marcasite-type OsP2 [Pnnm], +2% uniaxial strain along [100], other dimensions held
functional: DFT-PBEsol
energy relative to the unstrained cell: 7.677 meV/atom
uniaxial stress, positive in tension: 8.348 GPa